TiNb3In in C2/m
functional: r2SCAN meta-GGA
bandwidth of hyperbolic dispersion: 0.00 eV
interband ε2 averaged over 800–2500 nm: 52

Ca2Ni2Rh3B4 in Fmmm
functional: r2SCAN meta-GGA
absorption cross section per unit volume of a small sphere in water from 400 to 700 nm: 20 μm²/μm³
absorption cross section per unit volume of a small sphere in water from 700 to 1350 nm: 5.1 μm²/μm³

Rb3MgH5 in I4/mcm
functional: r²SCAN+SOC
spin-orbit-induced spin splitting in the valence band: 0.00 meV
valence-band spin-splitting coefficient α: 0.00 eV Å
conduction-band spin splitting: 0.00 meV
coefficient α of the linear-in-k spin splitting in the conduction band: 0.00 eV Å

Rh8SnGe2 in Immm
functional: r2SCAN meta-GGA
maximum ρλ over the transport axes: 13.2 ×10⁻¹⁶ Ω m²

Rb3Np3SnSe8 in P2/m
functional: r²SCAN+rVV10
μ0M: 0.26 T
spin polarization at EF: 86 %

SrAuIn5 in P4/mmm
functional: r2SCAN meta-GGA
ΔHf: -0.35 eV per atom

Y11Ir4In9 in Cmmm, 193Ir Mössbauer resonance
functional: r2SCAN meta-GGA
Ir IS vs. Ir metal: 1.57 mm/s

Cu2ICl in I-42d
functional: r²SCAN shifted to the HSE06 gap
long-wavelength refractive index: 2.17
high-frequency dielectric constant ε∞: 4.70
real refractive index (589 nm): 2.27
static electronic birefringence: 0.011
optical anisotropy Δn (589 nm): 0.015
lowest photon energy with direct absorption coefficient α_dir ≥ 1 μm⁻¹: 2.56 eV